Simulation summary

| Formula | Case | Method | Remark | Result |
|---|---|---|---|---|
| neutral Ga atom interacting with a neutral I atom in vacuum | pair energy minus the sum of the isolated-atom energies, lowest state found | scalar-relativistic ωB97M-V | not checked against measurements | interaction energy (0.3 Å apart) 9842.2 eV; interaction energy (0.35 Å apart) 6639.8 eV; interaction energy (0.4 Å apart) 4683.5 eV; interaction energy (0.45 Å apart) 3301.1 eV; interaction energy (0.5 Å apart) 2368.2 eV; interaction energy (0.6 Å apart) 1319.5 eV |
| gas-phase dissociative ionization e⁻ + SiCpMe2 → SiMe2 + Cp⁺ + 2 e⁻ | - | B2GP-PLYP-D3(BJ)//ωB97X-D3(BJ) | not checked against measurements | thermochemical threshold energy at 0 K 10.28 eV |